DFT results

Formula	Space group	Case	Theory	Remark	Result
C-type Sc$_{2}$O$_{3}$	-	diffusion of interstitial aluminum, path: the lowest for long-range travel, charge +3	DFT (PBEsol)	a rival form or path lies close; not checked against measurements	migration volume (positive if pressure raises the barrier) -2.1 Å³; slope of the migration barrier with tensile biaxial strain in the (001) plane (minimum over orientations) -26 meV/%; slope of the migration barrier with tensile biaxial strain in the (001) plane (maximum over orientations) 56 meV/%; slope of the migration barrier with tensile strain under uniaxial stress along [110] (minimum over orientations) -56 meV/%; slope of the migration barrier with tensile strain under uniaxial stress along [110] (maximum over orientations) 84 meV/%
Nb	-	diffusion of niobium-site palladium via niobium vacancies, path: the lowest for long-range travel	RPBE	an unconfirmed saddle; the same calculation in PBEsol missed its lab check	migration volume (positive if pressure raises the barrier) 1.3 Å³; slope of the migration barrier with tensile biaxial strain in the (110) plane (minimum over orientations) -71 meV/%; slope of the migration barrier with tensile biaxial strain in the (110) plane (maximum over orientations) 57 meV/%; slope of the migration barrier with tensile strain under uniaxial stress along [100] -4 meV/%
cubic Y$_{2}$O$_{3}$	Ia$\bar{3}$	diffusion of interstitial phosphorus, path: the lowest for long-range travel, charge -1	DFT (r2SCAN)	a rival form or path lies close; not checked against measurements	migration volume (positive if pressure raises the barrier) 4.0 Å³; slope of the migration barrier with tensile biaxial strain in the (001) plane (minimum over orientations) -131 meV/%; slope of the migration barrier with tensile biaxial strain in the (001) plane (maximum over orientations) 15 meV/%; slope of the migration barrier with tensile strain under uniaxial stress along [110] (minimum over orientations) -114 meV/%; slope of the migration barrier with tensile strain under uniaxial stress along [110] (maximum over orientations) 73 meV/%
W	-	diffusion of tungsten-site molybdenum via tungsten vacancies, path: the lowest for long-range travel	DFT (PBEsol)	a rival form or path lies close; this method missed its lab check	migration volume (positive if pressure raises the barrier) 0.6 Å³; slope of the migration barrier with tensile biaxial strain in the (110) plane (minimum over orientations) -71 meV/%; slope of the migration barrier with tensile biaxial strain in the (110) plane (maximum over orientations) 43 meV/%; slope of the migration barrier with tensile strain under uniaxial stress along [100] -5 meV/%
cubic CaF$_{2}$	-	diffusion of calcium-site cadmium via calcium vacancies, path: the lowest for long-range travel, charge -2	hybrid DFT (HSE06)	a rival form or path lies close; not checked against measurements	migration volume (positive if pressure raises the barrier) 12.0 Å³; slope of the migration barrier with tensile biaxial strain in the (001) plane (minimum over orientations) -165 meV/%; slope of the migration barrier with tensile biaxial strain in the (001) plane (maximum over orientations) 0 meV/%; slope of the migration barrier with tensile strain under uniaxial stress along [110] (minimum over orientations) -66 meV/%; slope of the migration barrier with tensile strain under uniaxial stress along [110] (maximum over orientations) 66 meV/%
GaAs	-	diffusion of arsenic-site tellurium via arsenic vacancies, path: the lowest for long-range travel, charge -2	DFT (r2SCAN)	a rival form or path lies close; this method missed its lab check	migration volume (positive if pressure raises the barrier) -8.9 Å³; slope of the migration barrier with tensile biaxial strain in the (001) plane (minimum over orientations) -52 meV/%; slope of the migration barrier with tensile biaxial strain in the (001) plane (maximum over orientations) 132 meV/%; slope of the migration barrier with tensile strain under uniaxial stress along [110] (minimum over orientations) -107 meV/%; slope of the migration barrier with tensile strain under uniaxial stress along [110] (maximum over orientations) 153 meV/%
tetragonal GeO$_{2}$	-	diffusion of interstitial cobalt, path: the lowest for long-range travel along one line, charge +3	DFT (PBEsol)	a change of spin could lower the barrier; a rival form or path lies close; not checked against measurements	migration volume (positive if pressure raises the barrier) -1.3 Å³; slope of the migration barrier with tensile biaxial strain in the (001) plane 324 meV/%; slope of the migration barrier with tensile strain under uniaxial stress along [100] (minimum over orientations) 73 meV/%; slope of the migration barrier with tensile strain under uniaxial stress along [100] (maximum over orientations) 87 meV/%
theta-Al$_{2}$O$_{3}$	-	diffusion of interstitial zinc, path: the lowest for long-range travel along one line, charge 0	DFT (PBEsol)	a rival form or path lies close; not checked against measurements	migration volume (positive if pressure raises the barrier) 4.5 Å³; slope of the migration barrier with tensile biaxial strain in the (001) plane -48 meV/%; slope of the migration barrier with tensile strain under uniaxial stress along [100] -25 meV/%